Simulation summary

Cs6Cd6Te11 [P1] by r2SCAN+rVV10 → Young's modulus 14 GPa